Calculated properties

Within DFT (PBE), Sr2HfSnO6 (space group P4/m) (+0.8% uniaxial strain along [100]) is found to have an atomic volume of 13.9 Å^3/atom.

LiAg2VO4 (space group Pmn21) was studied in PBE+U, where its atomic volume equals 13.9 Å^3/atom.

Within MACE-MPA-0+D3(BJ) (machine-learned potential), K2HgTiTe4 (space group I-42m) (-4.5% biaxial strain in the (001) plane, other dimensions held) is found to have a strain energy of 22.57 meV atom⁻¹ and an average in-plane normal stress (+ tensile, − compressive) of -2.862 GPa.

Ga2GeSiO7 (space group Cm) was studied in MACE-MPA-0 (machine-learned potential), where its atomic volume equals 11.4 Å^3/atom.

Within DFT (PBEsol), ScBiAl2O6 (space group R3) is found to have a computed Eg (direct) of 2.991 eV.

Fe2CoNi (space group Pmmm) was studied in DFT-LDA, where its net spin moment equals 1.15 μ_B/atom.

Sr2HfMnO6 (space group P4/mmm) (+1.5% uniaxial strain along [100]) was studied in SevenNet-l3i5 (machine-learned potential) (remark: not the ground state), where its atomic volume equals 13.2 Å^3/atom.

Within DFT (PBE), CaBi2O4 (space group Fd-3m) is found to have an atomic volume of 17.9 Å^3/atom.

rubidium hydroxide (space group P21/m) was studied in PBE0@PBE, where its computed electronic band gap equals 5.71 eV.

TiTaAl6 (space group Cmmm) (-1.5% biaxial strain in the (001) plane) was studied in DFT (PBE), where its electronic DOS in a window of about ±0.2 eV centered on the Fermi energy equals 0.285 states/eV per atom.

Within HSE06@PBE, lead fluoride (space group Fm-3m) (-2.4% biaxial strain in the (001) plane) is found to have a computed Eg (direct) of 5.774 eV. Experimentally, unstrained PbF2 (CaF2 type, Fm-3m) has a band gap of 5.0 eV (approximate).

CdN2 (space group I4/mmm) was studied in DFT-LDA, where its lowest zone-center optical phonon frequency (negative if imaginary) equals -189.4 cm-1.